First-principles data

transition-state theory on r²SCAN+rVV10 run on α-cristobalite SiO2(101) surface with a single-silanol density of 4.9 nm⁻², reaction O-SiHCl2* + O3 → O-SiCl2(OOOH)* (oxidant's insertion; following O-H* + SiHCl3 → O-SiHCl2* + HCl; the grafted Si is bonded to one O of the surface), 1.63 nm² surface cell (remark: not checked against measurements; one determinant describes ozone poorly) finished: log10 of the reaction rate per free site in s⁻¹ from the gas at 1 Torr and 100 °C = 0.8, log10 of the reaction rate per free site in s⁻¹ from the gas at 1 Torr and 200 °C = 1.1, log10 of the reaction rate per free site in s⁻¹ from the gas at 1 Torr and 300 °C = 1.3, log10 of the reaction rate per free site in s⁻¹ from the gas at 1 Torr and 400 °C = 1.5, common logarithm of the rate constant in s⁻¹ for the adsorbed reactant to cross the barrier at 100 °C = 7.4, common logarithm of the rate constant in s⁻¹ for the adsorbed reactant to cross the barrier at 200 °C = 8.3
optB86b-vdW run on bilayer AlSe (GaSe-type, parallel) under interlayer sliding AbbA BccB → AbbA CaaC, site letters run upward through the stack, cations lowercase and anions uppercase (remark: not checked against measurements; sensitive to the choice of valence shells) finished: γDW (shear, Frenkel-Kontorova) = 0.634 eV/nm, tensile domain wall energy (Frenkel-Kontorova model) = 1.028 eV/nm, tensile DW width (FK model) = 7.11 nm
HSE run on nitrogen on the oxygen site near the interface of a-Al2O3 on a-InGaZnO4, 0.6 Å from interface 2 in a-InGaZnO4, coordinated by 1 Al, 1 Ga and 1 In (remark: one site in one model; the glass itself may hold the carrier; includes a wider rearrangement of the stack; not converged with the cell's size; an unsure charge correction; its depth differs with its charge; this method missed its lab check) finished: +5/+1 trap level above the valence band edge of amorphous InGaZnO4 = 1.73 eV, energy from the +5/+1 transition level up to the amorphous InGaZnO4 CBM = 0.90 eV, +5/+1 trap level above the valence band edge of amorphous Al2O3 = 1.60 eV, energy from the +5/+1 transition level up to the amorphous Al2O3 CBM = 3.84 eV
DD-r²SCAN + one-dimensional multiphonon theory with HSE06 coupling run on monoclinic hafnia, H_i–Nb_Hf center, N↑ − N↓ equivalent to 1 μB at q = +1 and 0 μB at q = 0, higher-lying local minimum at q = +1 (remark: a lower electronic state was found; one vibration describes it poorly; the host also self-traps holes; such values missed their lab check badly, and real capture can be far faster) finished: σp (direct multiphonon, 300 K, q = 0) = 7.8e-19 cm²
RPBE run on Sc at the Σ5 (001) twist grain boundary in bcc Mo, A = 0.99 nm² per solute (remark: the same calculation in r2SCAN missed its lab check) finished: E_seg at the most favorable segregation site, relative to a substitutional site in bulk Mo (negative if bound) = -0.40 eV
HSE06 on r²SCAN+rVV10 geometries run on polar Pca2₁ HfO2 containing Gd on 6.25% of cation sites together with compensating O-site vacancies on 1.56% of O sites, (001) layer under equibiaxial strain of +1%, one Hf30Gd2O63 special quasi-random cell, domain-wall-free polarization reversal through the tetragonal phase (remark: the tetragonal structure is no minimum here, so the path may pass by others; 4f levels left out) finished: computed E_gap (at the transition state) = 5.24 eV
LAK on r²SCAN geometries run on amorphous In-Ga mixed oxide with a molar In-to-Ga ratio of 3:1, O atom (bonded to 3 In and 1 Ga at 1.98 to 2.18 Å), defect-free, melt-quenched sample 8 (remark: such values missed their lab check; a learned potential made the glass) finished: ¹⁷O NMR quadrupolar coupling parameter C_Q = -1.14 MHz
HSE06 on r²SCAN geometries run on In-Ga-Zn oxide (amorphous, 5:1:3 metal atomic ratio), O atom (bonded to 1 In and 2 Zn; 3.88 Å from the defect) at interstitial H (charge -1; as a hydroxyl; nearest metals Zn at 2.6 Å, Zn at 2.6 Å, In at 2.6 Å, In at 2.6 Å and Ga at 2.7 Å) (remark: such values missed their lab check; a learned potential made the glass; metals trap two of the electrons, and in HSE06 such forms are almost never as stable as charge +1; includes a lasting rearrangement of the glass) finished: ¹⁷O NMR quadrupolar coupling parameter C_Q = 4.65 MHz
r²SCAN molecular dynamics run on clean Ge(100)-p(2×2) buckled-dimer surface after addition of 0.8 HCl per nm², recoil ejection of H from the surface, one trajectory with 3.266 eV imparted along the outward normal to H lying 0.52 Å below the uppermost atom and held to the surface by 1 H-Ge bond, 1.28 nm² surface cell at 0 K finished: atomic-sphere magnetic moment of the H at t = 2.28 fs = 0.00 Bohr magnetons, atomic-sphere magnetic moment of the H at t = 5.35 fs = 0.00 Bohr magnetons, atomic-sphere magnetic moment of the H at t = 10 fs = 0.33 Bohr magnetons, atomic-sphere magnetic moment of the H at t = 16.69 fs = 0.36 Bohr magnetons
r²SCAN on r²SCAN+rVV10 geometries run on NH2/H-terminated AlN(10-10) (one NH2 on each top-layer Al, one H on each top-layer N), Si atom (bonded to 2 H and 2 Cl, and to 2 N of the surface) of intact adsorbed SiH2Cl2, 1.08 nm⁻² coverage (remark: partly dissociated, with a bond stretched by over 18%) finished: ground-state partial charge on Si from Bader analysis = 2.81 e, Bader charge on core-ionised Si, counting the hole's positive charge = 2.18 e, gain in QTAIM electron population of the adsorbate due to the core hole (exaggerates the charge transfer) = 0.47
r²SCAN run on amorphous Ga-Zn mixed oxide with a molar Ga-to-Zn ratio of 2:1, Ga atom (bonded to 4 O; 3.27 Å from the defect) at interstitial H (charge -1; as H on metal; nearest metals Ga at 1.6 Å, Zn at 2.5 Å, Zn at 3.0 Å, Zn at 3.1 Å and Zn at 3.2 Å) (remark: not checked against measurements; a learned potential made the glass; usually not the lowest form at this charge; without the cell's charged background, about 0.2 eV higher per unit of positive charge; with the core hole its sign may differ) finished: initial-state Ga 1s core-level binding energy shift relative to the Ga average in the defect-free film = 0.28 eV, change in the atom's initial-state Ga 1s binding energy on introducing the defect = 0.21 eV
r²SCAN-D4/SMD//B3LYP-D4 run on the aqueous cleavage of the Si-O bond of SiF3-OGa(OH)2(H2O) (a cluster model of a silicate of Ga) by HF2⁻, 3 further explicit waters, etchant at 1 mol/L, an alternative to the lowest path found, associative path (remark: this method missed its lab check; the metal has fewer neighbors than in many solids, so may react far more easily than its film; the metal may hold too few waters; forms with a further bridge, which can be much lower, were left out) finished: ΔG‡(25 °C, largest rise from reactants or any earlier minimum) = 45.3 kJ mol⁻¹